Calculated properties

| Compound | Symmetry | System | Theory | Remark | Result | experimental value |
|---|---|---|---|---|---|---|
| orthorhombic Pd2Se | Pnma | (111) surface plane | RPBE | - | adsorption energy of H by RPBE -0.06 eV | - |
| monoclinic Bi5Ru2O12 | C2/m | - | HSE06 | - | calculated least direct gap 1.61 eV; calculated band gap with spin-orbit coupling 1.49 eV | - |
| InWO4F | C2/c | interstitial H | derived from HSE06, and from the study of a defect (r2SCAN, against HSE06's band edges, with one trapped carrier's self-interaction removed), and from the study of a defect (r2SCAN, against HSE06's band edges) | - | formation energy of H⁺ at hydrogen's donor level 1.04 eV | - |
| tetragonal K2Nb5O8 | P4/mmm | (001) surface plane | r2SCAN | - | work function 1.87 eV | - |
| orthorhombic ThFe2B2 | Fddd | - | r2SCAN | - | density 9.57 g/cm³; energy above competing phases 72 meV/atom; cohesive energy 5.77 eV/atom; states at Fermi level 0.37 per eV per atom | - |
| orthorhombic CaIrSi | Pnma | - | PBEsol | - | density 8.25 g/cm³; energy above competing phases 31 meV/atom; states at Fermi level 0.46 per eV per atom | - |
| monoclinic ZrSi3S8 | P21/c | - | r2SCAN+rVV10 | - | bulk modulus 23 GPa | - |
| hexagonal ScZrNi6 | P-6m2 | - | r2SCAN | - | volume 12.7 Å³/atom | - |
| orthorhombic AlSi4C4N | Cmc21 | - | HSE06 | - | calculated least direct gap 3.95 eV | - |
| rhombohedral Mg3WO6 | R3 | chlorine at an interstitial site | r2SCAN, against HSE06's band edges | - | defect's donor level, below the conduction-band bottom 2.24 eV; defect's acceptor level, above the valence-band top 2.58 eV; defect's deepest level, from the nearer band edge 2.24 eV | - |
| tetragonal ordered Cs0.5Li0.5Al2SbTe2 | I-4m2 | temperature: 300, doping: 20 | r2SCAN | - | complexity factor with 10²⁰ electrons per cm³ at 300 K 1.1; ratio of the best axis's peak power factor with electrons at 300 K to the worst axis's at that doping 17.8; complexity factor with 10²⁰ holes per cm³ at 300 K 1.8; ratio of the best axis's peak power factor with holes at 300 K to the worst axis's at that doping 1000 | - |
| tetragonal cadmium silicon phosphide | P41212 | - | r2SCAN+rVV10 | - | formation energy -0.18 eV/atom | CdSiP2 (I-42d): formation enthalpy -108.8 kJ/mol |
| tetragonal CdIn2GeN4 | I-42m | (110) surface plane | r2SCAN | - | surface energy 1.59 J/m2 | - |
| DyMnGa | P-62m | - | r2SCAN | 4f moments left out; the magnetic order is undecided | magnetic moment 0.52 μB/atom | - |
| monoclinic lithium tellurate | C2/c | - | r2SCAN+rVV10 | - | formation energy -1.67 eV/atom | - |
| NdMo6Sb2Te6 | R-3 | (11-20) surface | RPBE | - | adsorption energy of H by RPBE -0.12 eV | - |
| triclinic Mn13Ge2I24 | P-1 | - | r2SCAN+U+rVV10 | the magnetic order is undecided | magnetic moment 0.59 μB/atom | - |
| triclinic PbPr6O4(PO4)4 | P-1 | - | HSE06 | - | formation energy -3.01 eV/atom | - |
| Zn2FeRu(P2O7)2 | P-1 | - | r2SCAN+rVV10 | - | density 4.32 g/cm³; energy above competing phases 89 meV/atom; cohesive energy 5.16 eV/atom | - |
| LiCaCu2Al2 | Cmmm | - | PBEsol | - | magnetic moment 0.00 μB/atom | - |
| PbS2 | Pa-3 | - | rev-vdW-DF2 | - | volume 27.6 Å³/atom | - |
| ZnSc2O4 | Fd-3m | - | r2SCANh | - | magnetic moment 0.00 μB/atom | - |
| LiTaIrIn | F-43m | - | HSE06 | - | calculated band gap 1.56 eV | - |
| antiperovskite Sr3PbO | Pm-3m | (211) surface plane | r2SCAN | - | adsorption energy of whole NH3 in r2SCAN -0.79 eV | - |
| orthorhombic LaAlBr6 | Pnna | (101) surface plane | r2SCAN | - | ionization potential 7.52 eV | - |
| orthorhombic Ta5CN4 | Amm2 | (031) surface plane | r2SCAN | - | surface energy 2.97 J/m2 | - |
| Cr8O21 | P-1 | - | r2SCAN+U | - | shear modulus 17 GPa; Young's modulus 43 GPa | - |
| triclinic NiBe16Si16As32 | P1 | - | r2SCAN | - | density 4.16 g/cm³; energy above competing phases 31 meV/atom; cohesive energy 3.84 eV/atom | - |
| orthorhombic Ni2InSb | Pmma | - | r2SCAN+rVV10 | - | formation energy -0.20 eV/atom | - |
| anorpiment (As2S3) | P-1 | - | G₀W₀@r2SCAN (with r2SCAN's spin-orbit coupling added) | - | calculated least direct gap by G0W0 with spin-orbit coupling 3.22 eV; calculated excess of the least direct gap over the band gap by G0W0 with spin-orbit coupling 0.24 eV | - |
| Cu3Al | Pmmn | - | RPBE | - | adsorption energy of CO by RPBE -0.53 eV | - |
| monoclinic Zn12ScZrTi4O7N11 | Pc | (010) surface plane | RPBE | - | adsorption energy of C by RPBE 3.74 eV | - |